| formula | symmetry | case | theory | γ<sub>surf</sub> [J m-2] |
|---|---|---|---|---|
| HfSnSe4 | I41/a | (001) surface, 13.7 Å film | GGA-PBE | 0.32 |